Relaxed structures from a DFT study of Si2H6 adsorbed on Si-terminated NbSi2(10-12) precovered with 9.1 Cl per nm²

They can include metastable forms and reference structures, such as a clean host or a free molecule. Learned potentials proposed many of the starting structures, and made any amorphous part.

A slab (Cl14H6Nb27Si62), relaxed in rev-vdW-DF2 with the first 45 atoms held:
109
Lattice="14.3393 0 0 -4.658 10.7008 0 0 0 27.5" pbc="T T F"
Si 10.837 1.617 6
Si 6.56 2.243 6.037
Si -0.275 5.184 6
Si 9.787 5.81 6.037
Si 2.952 8.751 6
Si -1.325 9.377 6.037
Si 13.782 0.504 6.487
Si 2.67 4.071 6.487
Si 5.897 7.638 6.487
Nb 8.364 0.541 6.881
Si 4.105 1.081 6.863
Nb 11.592 4.108 6.881
Si 7.332 4.648 6.863
Nb 0.479 7.674 6.881
Si 10.559 8.215 6.863
Nb 0.284 2.986 7.313
Nb 3.511 6.553 7.313
Nb 6.738 10.12 7.313
Nb 1.702 0.082 7.744
Nb 4.929 3.648 7.744
Nb 8.156 7.215 7.744
Si 9.119 3.031 7.763
Si -1.993 6.598 7.763
Si 1.234 10.165 7.763
Si 12.238 1.901 8.138
Si 1.126 5.468 8.138
Si 4.353 9.035 8.138
Si 6.803 2.023 8.588
Si 2.526 2.649 8.626
Si 10.03 5.59 8.588
Si 5.753 6.216 8.626
Si -1.082 9.157 8.588
Si 8.981 9.783 8.626
Si 9.748 0.911 9.076
Si -1.364 4.478 9.076
Si 1.863 8.045 9.076
Nb 4.331 0.947 9.47
Si 0.071 1.487 9.451
Nb 7.558 4.514 9.47
Si 3.298 5.054 9.451
Nb 10.785 8.081 9.47
Si 6.525 8.621 9.451
Nb 10.589 3.393 9.901
Nb -0.523 6.96 9.901
Nb 2.704 10.526 9.901
Nb 12.016 0.479 10.309
Nb 0.897 4.062 10.3
Si 8.316 7.004 10.319
Nb 4.125 7.595 10.306
Si 5.1 3.431 10.356
Si -2.768 10.569 10.355
Si 8.212 2.283 10.693
Si 11.409 5.867 10.684
Si 0.319 9.422 10.71
Si 2.731 2.421 11.149
Si 5.949 5.954 11.225
Si 1.726 6.658 11.219
Si 9.209 9.557 11.219
Si 12.884 3.067 11.301
Si 4.931 10.253 11.261
Si 5.719 1.301 11.623
Si 8.937 4.907 11.695
Si -2.178 8.478 11.759
Nb 3.531 4.938 12.022
Si -0.821 5.442 12.013
Nb 6.743 8.543 11.969
Nb 0.333 1.338 12.06
Si 10.446 1.887 12.094
Si 2.465 9.056 12.168
Nb 9.818 7.321 12.405
Nb 3.412 0.207 12.496
Nb 6.556 3.721 12.572
Nb 11.191 4.436 12.841
Nb 0.06 7.939 12.825
Si 12.105 0.409 12.931
Nb 7.906 0.935 12.858
Si 4.413 7.998 12.862
Si 4.145 2.657 13.141
Si 1.188 5.203 13.14
Si 7.484 6.397 13.08
Si -3.645 9.897 13.262
Si 8.966 3.18 13.404
Si -2.237 6.713 13.646
Si 1.792 2.954 13.692
Si 1.053 10.234 13.682
Cl 3.963 6.335 14.184
Si 6.132 9.382 14.245
Si 13.616 1.621 14.318
Cl 6.534 2.166 14.717
Cl 9.558 8.599 14.656
Cl 12.764 3.55 14.827
Cl 6.781 5.33 14.788
Cl 0.965 6.606 14.877
Cl -2.045 10.205 14.867
Cl 9.205 0.021 14.95
Cl 9.764 4.149 15.126
Cl 1.921 3.075 15.817
Cl -2.168 6.886 15.754
Cl 1.232 9.885 15.762
Cl 6.587 8.665 16.134
Cl 13.686 0.816 16.22
H 4.904 4.017 16.654
H 8.207 2.224 17.424
H 4.657 1.822 17.66
Si 5.181 3.203 17.877
H 8.066 4.531 18.145
Si 7.486 3.165 18.332
H 4.451 3.829 19.019
H 7.727 2.738 19.743

A slab (Cl14H6Nb27Si62), relaxed in rev-vdW-DF2 with the first 45 atoms held:
109
Lattice="14.3393 0 0 -4.658 10.7008 0 0 0 27.5" pbc="T T F"
Si 10.837 1.617 6
Si 6.56 2.243 6.037
Si -0.275 5.184 6
Si 9.787 5.81 6.037
Si 2.952 8.751 6
Si -1.325 9.377 6.037
Si 13.782 0.504 6.487
Si 2.67 4.071 6.487
Si 5.897 7.638 6.487
Nb 8.364 0.541 6.881
Si 4.105 1.081 6.863
Nb 11.592 4.108 6.881
Si 7.332 4.648 6.863
Nb 0.479 7.674 6.881
Si 10.559 8.215 6.863
Nb 0.284 2.986 7.313
Nb 3.511 6.553 7.313
Nb 6.738 10.12 7.313
Nb 1.702 0.082 7.744
Nb 4.929 3.648 7.744
Nb 8.156 7.215 7.744
Si 9.119 3.031 7.763
Si -1.993 6.598 7.763
Si 1.234 10.165 7.763
Si 12.238 1.901 8.138
Si 1.126 5.468 8.138
Si 4.353 9.035 8.138
Si 6.803 2.023 8.588
Si 2.526 2.649 8.626
Si 10.03 5.59 8.588
Si 5.753 6.216 8.626
Si -1.082 9.157 8.588
Si 8.981 9.783 8.626
Si 9.748 0.911 9.076
Si -1.364 4.478 9.076
Si 1.863 8.045 9.076
Nb 4.331 0.947 9.47
Si 0.071 1.487 9.451
Nb 7.558 4.514 9.47
Si 3.298 5.054 9.451
Nb 10.785 8.081 9.47
Si 6.525 8.621 9.451
Nb 10.589 3.393 9.901
Nb -0.523 6.96 9.901
Nb 2.704 10.526 9.901
Nb 12.009 0.461 10.291
Nb 0.908 4.071 10.308
Si -2.786 10.593 10.314
Si 5.086 3.48 10.367
Si 8.319 7.004 10.369
Nb 4.119 7.622 10.362
Si 8.222 2.296 10.68
Si 11.432 5.853 10.675
Si 0.322 9.403 10.715
Si 12.853 3.096 11.222
Si 5.973 5.984 11.193
Si 9.211 9.541 11.246
Si 4.961 10.213 11.249
Si 2.771 2.458 11.267
Si 1.728 6.658 11.258
Si 5.747 1.348 11.553
Si 8.9 4.91 11.697
Si -2.18 8.537 11.754
Nb 0.31 1.382 12.012
Nb 3.51 4.925 11.998
Nb 6.787 8.489 11.969
Si 10.324 1.931 12.11
Si -0.645 5.378 12.083
Si 2.453 9.063 12.074
Nb 3.4 0.22 12.409
Nb 9.779 7.28 12.562
Nb 6.595 3.77 12.65
Nb 7.933 0.901 12.831
Si 12.289 0.952 12.833
Nb 11.178 4.466 12.808
Si 1.169 3.831 12.88
Si 4.515 7.929 12.992
Nb 0.157 8.03 12.989
Si -2.142 6.736 13.317
Si -3.584 10.039 13.273
Si 4.208 2.69 13.368
Si 7.249 6.356 13.415
Si 0.976 10.573 13.614
Si 9.024 3.131 13.741
H 6.09 5.068 13.81
Si 1.291 5.887 13.934
Cl 6.977 9.987 14.19
Si -0.265 2.259 14.281
Cl 3.885 6.235 14.286
Si 4.402 9.868 14.283
H 6.964 3.57 14.49
Si 6.319 1.952 14.643
H 7.868 1.247 14.669
Cl 9.934 5.732 14.668
Cl 9.751 8.818 14.732
Cl 12.505 3.632 14.911
Cl -1.988 10.636 14.874
Cl -1.439 7.441 15.169
Cl 1.238 9.056 15.244
Cl 3.378 3.063 15.319
Cl 7.017 6.729 15.523
Cl 9.403 2.906 15.836
Cl 1.21 5.513 16.007
Cl 0.162 1.641 16.199
Cl 4.504 9.561 16.341
Si 6.155 1.948 17
H 4.913 1.214 17.374
H 6.095 3.363 17.464
H 7.343 1.25 17.565

A slab (Cl14H6Nb27Si62), relaxed in rev-vdW-DF2 with the first 45 atoms held:
109
Lattice="14.3393 0 0 -4.658 10.7008 0 0 0 27.5" pbc="T T F"
Si 10.837 1.617 6
Si 6.56 2.243 6.037
Si -0.275 5.184 6
Si 9.787 5.81 6.037
Si 2.952 8.751 6
Si -1.325 9.377 6.037
Si 13.782 0.504 6.487
Si 2.67 4.071 6.487
Si 5.897 7.638 6.487
Nb 8.364 0.541 6.881
Si 4.105 1.081 6.863
Nb 11.592 4.108 6.881
Si 7.332 4.648 6.863
Nb 0.479 7.674 6.881
Si 10.559 8.215 6.863
Nb 0.284 2.986 7.313
Nb 3.511 6.553 7.313
Nb 6.738 10.12 7.313
Nb 1.702 0.082 7.744
Nb 4.929 3.648 7.744
Nb 8.156 7.215 7.744
Si 9.119 3.031 7.763
Si -1.993 6.598 7.763
Si 1.234 10.165 7.763
Si 12.238 1.901 8.138
Si 1.126 5.468 8.138
Si 4.353 9.035 8.138
Si 6.803 2.023 8.588
Si 2.526 2.649 8.626
Si 10.03 5.59 8.588
Si 5.753 6.216 8.626
Si -1.082 9.157 8.588
Si 8.981 9.783 8.626
Si 9.748 0.911 9.076
Si -1.364 4.478 9.076
Si 1.863 8.045 9.076
Nb 4.331 0.947 9.47
Si 0.071 1.487 9.451
Nb 7.558 4.514 9.47
Si 3.298 5.054 9.451
Nb 10.785 8.081 9.47
Si 6.525 8.621 9.451
Nb 10.589 3.393 9.901
Nb -0.523 6.96 9.901
Nb 2.704 10.526 9.901
Nb 11.998 0.493 10.334
Si 5.108 3.431 10.322
Nb 0.902 4.036 10.289
Si 8.334 7.025 10.331
Nb 4.132 7.625 10.304
Si -2.775 10.588 10.377
Si 8.21 2.266 10.736
Si 11.424 5.862 10.683
Si 0.341 9.419 10.689
Si 2.759 2.411 11.241
Si 5.963 5.975 11.18
Si 1.736 6.679 11.199
Si 4.911 10.199 11.156
Si 12.82 3.039 11.307
Si 9.134 9.578 11.259
Si 8.959 4.934 11.649
Si 5.798 1.366 11.728
Si -2.168 8.465 11.692
Nb 3.565 4.973 11.965
Nb 6.681 8.511 11.958
Nb 0.359 1.443 12.063
Si 10.357 1.98 12.057
Si -0.792 5.47 12.093
Si 2.596 8.955 12.084
Nb 6.621 3.805 12.425
Nb 9.843 7.338 12.441
Nb 3.403 0.154 12.576
Nb 11.136 4.456 12.831
Si 1.238 4.622 12.813
Nb 0.074 8.024 12.822
Si 4.367 7.483 12.896
Si 11.583 0.179 13.013
Nb 8.094 0.81 13.008
Si 4.326 2.834 13.109
Si 7.43 6.367 13.088
Si -3.709 9.915 13.117
Si 1.138 10.281 13.361
Si 8.883 3.308 13.643
Si -2.123 6.684 13.669
Si 5.01 9.554 13.863
Si 13.137 1.345 14.208
Cl 0.995 2.988 14.196
Si 3.072 5.908 14.255
Cl 6.468 5.253 14.698
Cl 9.764 8.643 14.706
Cl -1.198 9.334 14.711
Cl 3.713 1.753 14.842
Cl 12.259 3.249 14.837
Cl 1.37 7.119 14.934
Cl 9.639 4.942 14.979
Cl 6.635 0.096 15.226
Cl 9.197 1.834 15.272
Cl -1.911 6.476 15.769
Cl 5.399 9.151 15.894
Cl 13.67 0.766 16.141
Cl 3.562 5.266 16.162
H 6.233 2.928 16.478
H 8.609 5.423 17.806
H 6.366 6.351 17.826
Si 6.359 3.158 17.947
Si 7.244 5.286 18.397
H 7.241 2.092 18.512
H 5 3.026 18.555
H 7.341 5.486 19.874

A slab (Cl14H6Nb27Si62), relaxed in rev-vdW-DF2 with the first 45 atoms held:
109
Lattice="14.3393 0 0 -4.658 10.7008 0 0 0 27.5" pbc="T T F"
Si 10.837 1.617 6
Si 6.56 2.243 6.037
Si -0.275 5.184 6
Si 9.787 5.81 6.037
Si 2.952 8.751 6
Si -1.325 9.377 6.037
Si 13.782 0.504 6.487
Si 2.67 4.071 6.487
Si 5.897 7.638 6.487
Nb 8.364 0.541 6.881
Si 4.105 1.081 6.863
Nb 11.592 4.108 6.881
Si 7.332 4.648 6.863
Nb 0.479 7.674 6.881
Si 10.559 8.215 6.863
Nb 0.284 2.986 7.313
Nb 3.511 6.553 7.313
Nb 6.738 10.12 7.313
Nb 1.702 0.082 7.744
Nb 4.929 3.648 7.744
Nb 8.156 7.215 7.744
Si 9.119 3.031 7.763
Si -1.993 6.598 7.763
Si 1.234 10.165 7.763
Si 12.238 1.901 8.138
Si 1.126 5.468 8.138
Si 4.353 9.035 8.138
Si 6.803 2.023 8.588
Si 2.526 2.649 8.626
Si 10.03 5.59 8.588
Si 5.753 6.216 8.626
Si -1.082 9.157 8.588
Si 8.981 9.783 8.626
Si 9.748 0.911 9.076
Si -1.364 4.478 9.076
Si 1.863 8.045 9.076
Nb 4.331 0.947 9.47
Si 0.071 1.487 9.451
Nb 7.558 4.514 9.47
Si 3.298 5.054 9.451
Nb 10.785 8.081 9.47
Si 6.525 8.621 9.451
Nb 10.589 3.393 9.901
Nb -0.523 6.96 9.901
Nb 2.704 10.526 9.901
Nb 12.018 0.493 10.316
Nb 0.883 4.042 10.254
Si 8.322 7.007 10.336
Nb 4.136 7.642 10.305
Si -2.799 10.574 10.327
Si 5.117 3.448 10.376
Si 8.205 2.292 10.7
Si 11.452 5.867 10.692
Si 0.345 9.423 10.685
Si 12.84 3.109 11.146
Si 2.701 2.392 11.202
Si 5.903 5.957 11.248
Si 1.718 6.594 11.227
Si 9.188 9.56 11.263
Si 4.921 10.181 11.312
Si 5.702 1.309 11.659
Si 8.931 4.863 11.682
Si -2.138 8.492 11.685
Nb 0.326 1.424 11.951
Nb 6.767 8.547 12.032
Si 10.343 1.848 12.119
Nb 3.443 4.871 12.087
Si -0.61 5.461 12.14
Si 2.502 9.08 12.078
Nb 3.39 0.181 12.408
Nb 9.841 7.278 12.465
Nb 6.649 3.685 12.579
Nb 7.897 0.939 12.848
Nb 0.123 7.987 12.815
Si 12.398 0.879 12.865
Si 1.038 3.883 12.871
Nb 11.209 4.515 12.897
Si 3.933 7.275 12.884
Si 7.483 6.373 13.025
Si 4.177 2.7 13.132
Si -3.64 9.905 13.248
Si -2.124 6.8 13.421
Si 9.158 3.144 13.719
Si 1.056 10.24 13.685
Si -1.151 2.995 13.799
Si 5.255 8.566 14.222
Cl 7.519 9.957 14.234
H 9.502 7.363 14.364
Si 2.792 5.175 14.603
Cl 3.229 1.498 14.686
Cl 6.464 2.173 14.661
H 11.474 4.658 14.736
Cl 6.755 5.239 14.666
Cl 1.696 7.082 14.867
Cl 4.302 10.393 14.876
Si 10.165 5.926 14.964
Cl -1.232 7.877 15.037
Cl -3.811 9.974 15.356
Cl 1.363 4.056 15.73
Cl 13.13 2.307 15.792
Cl 9.406 2.717 15.789
H 11.156 6.678 15.797
Cl 1.094 10.112 15.805
Cl 5.889 8.031 16.127
Cl 4.11 5.301 16.226
Si 9.018 5.647 17.018
H 7.78 4.85 17.222
H 8.758 7.079 17.375
H 10.117 5.132 17.888

A slab (Cl14H6Nb27Si62), relaxed in rev-vdW-DF2 with the first 45 atoms held:
109
Lattice="14.3393 0 0 -4.658 10.7008 0 0 0 27.5" pbc="T T F"
Si 10.837 1.617 6
Si 6.56 2.243 6.037
Si -0.275 5.184 6
Si 9.787 5.81 6.037
Si 2.952 8.751 6
Si -1.325 9.377 6.037
Si 13.782 0.504 6.487
Si 2.67 4.071 6.487
Si 5.897 7.638 6.487
Nb 8.364 0.541 6.881
Si 4.105 1.081 6.863
Nb 11.592 4.108 6.881
Si 7.332 4.648 6.863
Nb 0.479 7.674 6.881
Si 10.559 8.215 6.863
Nb 0.284 2.986 7.313
Nb 3.511 6.553 7.313
Nb 6.738 10.12 7.313
Nb 1.702 0.082 7.744
Nb 4.929 3.648 7.744
Nb 8.156 7.215 7.744
Si 9.119 3.031 7.763
Si -1.993 6.598 7.763
Si 1.234 10.165 7.763
Si 12.238 1.901 8.138
Si 1.126 5.468 8.138
Si 4.353 9.035 8.138
Si 6.803 2.023 8.588
Si 2.526 2.649 8.626
Si 10.03 5.59 8.588
Si 5.754 6.216 8.626
Si -1.082 9.157 8.588
Si 8.981 9.783 8.626
Si 9.748 0.911 9.076
Si -1.364 4.478 9.076
Si 1.863 8.045 9.076
Nb 4.331 0.947 9.47
Si 0.071 1.487 9.451
Nb 7.558 4.514 9.47
Si 3.298 5.054 9.451
Nb 10.785 8.081 9.47
Si 6.526 8.621 9.451
Nb 10.59 3.393 9.901
Nb -0.523 6.96 9.901
Nb 2.704 10.526 9.901
Nb 12.005 0.491 10.278
Nb 0.888 4.079 10.305
Si 8.329 7.002 10.321
Nb 4.13 7.596 10.287
Si -2.779 10.592 10.342
Si 5.093 3.449 10.368
Si 8.223 2.281 10.68
Si 11.414 5.846 10.723
Si 0.314 9.422 10.697
Si 12.867 3.13 11.233
Si 5.989 5.97 11.225
Si 1.721 6.652 11.213
Si 9.196 9.552 11.197
Si 4.951 10.219 11.225
Si 2.611 2.456 11.318
Si 5.712 1.326 11.684
Si 9 4.935 11.709
Si -2.149 8.494 11.662
Nb 0.225 1.359 12.047
Nb 3.551 5.003 11.993
Si -0.782 5.455 12.02
Nb 6.766 8.522 11.972
Si 10.487 1.828 12.084
Si 2.472 9.03 12.114
Nb 3.403 0.186 12.432
Nb 9.835 7.372 12.423
Nb 6.598 3.724 12.561
Si 12.263 0.232 12.811
Nb 7.952 0.895 12.815
Nb 0.036 7.963 12.837
Si 4.435 7.991 12.836
Nb 11.24 4.403 13.004
Si 4.181 2.765 13.091
Si 7.541 6.397 13.107
Si -3.672 9.907 13.132
Si 1.261 5.013 13.194
Si 8.973 3.151 13.334
Si -2.234 6.849 13.621
Si 1.12 10.197 13.669
Si 12.591 2.289 13.885
Si 0.725 2.934 14.041
Cl 4.016 6.357 14.162
Si 6.174 9.329 14.247
Cl 3.497 1.446 14.735
Cl 6.724 2.199 14.716
Cl 9.679 8.774 14.727
Cl 6.83 5.334 14.805
Cl 1.065 6.585 14.806
Cl 4.608 10.682 14.911
Cl -1.484 8.442 15.002
Cl 9.735 3.852 15.172
Cl -1.926 5.32 15.227
Cl 1.371 9.959 15.759
Cl 12.3 1.621 15.889
Cl 0.953 2.998 16.115
H 4.331 4.136 16.07
Cl 6.633 8.621 16.133
Si 4.39 3.974 17.556
H 7.539 3.448 17.696
H 3.966 2.581 17.89
H 6.978 5.78 18.05
H 3.426 4.939 18.165
Si 6.563 4.375 18.346
H 6.612 4.165 19.823

A slab (Cl14Nb27Si60), relaxed in rev-vdW-DF2 with the first 45 atoms held:
101
Lattice="14.3393 0 0 -4.658 10.7008 0 0 0 27.5" pbc="T T F"
Si 10.837 1.617 6
Si 6.56 2.243 6.037
Si -0.275 5.184 6
Si 9.787 5.81 6.037
Si 2.952 8.751 6
Si -1.325 9.377 6.037
Si 13.782 0.504 6.487
Si 2.67 4.071 6.487
Si 5.897 7.638 6.487
Nb 8.364 0.541 6.881
Si 4.105 1.081 6.863
Nb 11.592 4.108 6.881
Si 7.332 4.648 6.863
Nb 0.479 7.674 6.881
Si 10.559 8.215 6.863
Nb 0.284 2.986 7.313
Nb 3.511 6.553 7.313
Nb 6.738 10.12 7.313
Nb 1.702 0.082 7.744
Nb 4.929 3.648 7.744
Nb 8.156 7.215 7.744
Si 9.119 3.031 7.763
Si -1.993 6.598 7.763
Si 1.234 10.165 7.763
Si 12.238 1.901 8.138
Si 1.126 5.468 8.138
Si 4.353 9.035 8.138
Si 6.803 2.023 8.588
Si 2.526 2.649 8.626
Si 10.03 5.59 8.588
Si 5.753 6.216 8.626
Si -1.082 9.157 8.588
Si 8.981 9.783 8.626
Si 9.748 0.911 9.076
Si -1.364 4.478 9.076
Si 1.863 8.045 9.076
Nb 4.331 0.947 9.47
Si 0.071 1.487 9.451
Nb 7.558 4.514 9.47
Si 3.298 5.054 9.451
Nb 10.785 8.081 9.47
Si 6.525 8.621 9.451
Nb 10.589 3.393 9.901
Nb -0.523 6.96 9.901
Nb 2.704 10.526 9.901
Nb 12.016 0.48 10.31
Nb 0.897 4.063 10.299
Si 8.316 7.004 10.32
Nb 4.125 7.595 10.305
Si 5.101 3.431 10.356
Si -2.768 10.569 10.354
Si 8.212 2.283 10.693
Si 11.409 5.867 10.685
Si 0.318 9.422 10.71
Si 2.729 2.421 11.147
Si 5.948 5.954 11.225
Si 1.726 6.658 11.22
Si 9.208 9.557 11.219
Si 12.884 3.068 11.301
Si 4.931 10.255 11.262
Si 5.721 1.301 11.621
Si 8.937 4.908 11.697
Si -2.178 8.477 11.758
Nb 3.53 4.937 12.02
Si -0.821 5.442 12.013
Nb 6.743 8.543 11.969
Nb 0.334 1.338 12.06
Si 10.446 1.887 12.095
Si 2.465 9.056 12.167
Nb 9.817 7.321 12.407
Nb 3.411 0.208 12.493
Nb 6.556 3.721 12.573
Nb 11.192 4.436 12.842
Nb 0.059 7.94 12.826
Si 12.107 0.413 12.933
Nb 7.904 0.936 12.86
Si 4.415 8.001 12.86
Si 4.152 2.655 13.132
Si 1.188 5.197 13.141
Si 7.481 6.397 13.083
Si -3.645 9.896 13.26
Si 8.965 3.18 13.405
Si -2.236 6.714 13.646
Si 1.805 2.953 13.694
Si 1.053 10.237 13.679
Cl 3.959 6.338 14.181
Si 6.138 9.389 14.245
Si 13.624 1.626 14.319
Cl 6.53 2.17 14.732
Cl 9.558 8.602 14.656
Cl 12.769 3.554 14.829
Cl 6.773 5.326 14.79
Cl 9.201 0.018 14.948
Cl 0.963 6.601 14.876
Cl -2.042 10.198 14.862
Cl 9.762 4.145 15.13
Cl 1.993 3.073 15.815
Cl -2.169 6.883 15.755
Cl 1.226 9.873 15.755
Cl 6.596 8.679 16.135
Cl 13.713 0.828 16.222
